Computed values

formula & space group & method & a-axis lattice thermal conductivity at room temperature (r2SCAN, phonon BTE) [W/m-K] & r2SCAN lattice thermal conductivity κ$_{L}$ in the b direction at room temperature from the phonon Boltzmann equation [W/m-K] & lattice thermal conductivity along the c axis at room temperature (BTE, r2SCAN) [W/m-K] & MFP below which phonons contribute 50% of κ$_{lat}$ at room temperature (r²SCAN, BTE) [nm] & isotropic average of the lattice thermal conductivity tensor at room temperature without isotopic disorder (phonon Boltzmann equation, r2SCAN meta-GGA) [W/m-K] & Γ$_{4ph}$/Γ$_{total}$ of heat-carrying phonons at room temperature (r2SCAN, BTE) [%] \\
\hline
Al$_{6}$WO$_{12}$ & R$\bar{3}$, rhombohedral & r2SCAN & 14.86 & 14.86 & 13.12 & 70.8 & 14.36 & 1.9 \\
NaAlSn5 & P21 & r²SCAN+rVV10 & 1.42 & 1.37 & 1.31 & 82.4 & 1.34 & 11.1 \\
CuHg2AlTe4 & Pmn21 & r²SCAN+rVV10 & 1.34 & 0.83 & 1.00 & 53.7 & 1.06 & 26.6 \\
BeTe & P4$_{2}$/mnm, tetragonal & r2SCAN & 21.20 & 21.20 & 37.19 & 85.5 & 32.15 & 7.1 \\
BaCaSn$_{2}$Te$_{2}$O$_{12}$ & P312, trigonal & r2SCAN & 6.69 & 6.69 & 2.13 & 26.1 & 5.28 & 5.4 \\
AgMg$_{2}$AlSe$_{4}$ & I$\bar{4}$2m, tetragonal & r²SCAN+rVV10 & 2.55 & 2.55 & 2.50 & 55.4 & 2.56 & 26.4 \\
Ag$_{2}$CdGeTe$_{4}$ & Pc, monoclinic & r2SCAN & 0.86 & 0.78 & 0.94 & 69.2 & 0.87 & 22.2 \\
Sn3GeO8 & Immm & r2SCAN & 34.53 & 22.16 & 22.88 & 65.2 & 27.62 & 3.0 \\